Simulation summary

Crystal & Space group & System & Method & Remark & E$_{vac}$ − E$_{CBM}$ [eV] \\
\hline
cubic K$_2$GeF$_6$(111) slab & - & 14.2 Å thick layer & DFT-PBEsol & - & 1.9 \\
Sn$_3$TeSe$_8$ & R$\bar{3}$m, rhombohedral & isolated sheet, number of layers: 1 & sX-LDA & doubtful: this k-mesh is coarse for a metal & 5.4 \\
tetragonal AgGaS$_2$(110) slab & - & 8.0 Å thick layer & DFT (LDA) & - & 4.5 \\
YO$_2$(010) slab & C2/m, monoclinic & 3.7 Å thick layer & HISS & - & 1.3 \\
In2AlN3 & I-4m2 & (100) surface, 8.4 Å film & DFT-r2SCAN & - & 4.5 \\
Sc$_2$InAlN$_4$(110) slab & P4/mmm, tetragonal & 4.4 Å thick layer & DFT-PBEsol & - & 3.4 \\
GaMoO$_4$F(100) slab & P4/nmm, tetragonal & 10.2 Å thick layer & DFT-PBEsol & - & 4.9 \\
Bi$_2$SbGaTe$_6$ & Pm, monoclinic & isolated sheet, number of layers: 1 & DFT-HSE06 & - & 4.8 \\
KBiSeTe & R3m & (11-20) surface, 10.9 Å film & DFT-PBEsol & - & 3.4 \\
ZrSeTe & P6$_3$mc, hexagonal & isolated sheet, number of layers: 1 & DFT-r2SCAN & - & 4.9 \\
Bi$_2$S$_2$Se(010) slab & Immm, orthorhombic & 8.3 Å thick layer & DFT (LDA) & - & 4.9 \\
Ag$_2$WSe$_4$ & - & isolated sheet & r²SCAN+rVV10 & - & 4.0 \\
Mo$_2$S$_3$Te & P2/m, monoclinic & isolated sheet, N = 3 layers & SCAN+rVV10 & doubtful & 4.8 \\
ScCuSSe(001) slab & C2/m, monoclinic & 11.7 Å thick layer & DFT-HSE06 & - & 3.5 \\
Sn$_2$GeSi(110) slab & I$\bar{4}$2d, tetragonal & H-terminated 8.6 Å slab & PBEsol+D3(BJ) & - & 3.6 \\
CdHg$_3$ZnTe$_5$(100) slab & Imm2, orthorhombic & 6.8 Å thick layer & HLE16 & - & 5.0 \\